Calculated properties

MgFe$_{2}$O$_{3}$ [Immm, #71] by HSE => largest atomic spin magnetic moment 3.668 Bohr magnetons
Zn$_{3}$MnO$_{4}$ [Pmmm, #47] by HISS => largest atomic spin magnetic moment 4.425 Bohr magnetons
CeCu2BiO2Se2 [P4mm] by HISS => largest atomic spin magnetic moment 0.925 Bohr magnetons
Ag$_{2}$CoSnS$_{4}$ [I$\bar{4}$, #82], +1% biaxial strain in (001), no Poisson relaxation by AK13 => largest atomic spin magnetic moment 2.436 Bohr magnetons